DFT results

In the lab, Cd4HgS5 (phase not stated) shows a density of 5.492 g/cm³ (orthorhombic, X-ray density from lattice parameters). Calculations on Cd4HgS5 (I-4m2) with GGA-PBE yield a lattice constant a of 4.208 Å, a lattice constant c of 29.68 Å, a density of 5.122 g/cm³, a mean distance to the nearest neighbour of 2.572 Å and a shortest distance between two atoms of 2.568 Å.

With GGA-PBE, we obtain for Cd substituting for Y (site 3 of 4) in YInN2 (Imm2) (1 in 8) a lattice constant a of 4.836 Å, a lattice constant b of 4.831 Å, a lattice constant c of 19.11 Å, a mean distance from the doped site to its 6 nearest neighbours of 2.474 Å and a change in volume per atom of -0.337 %.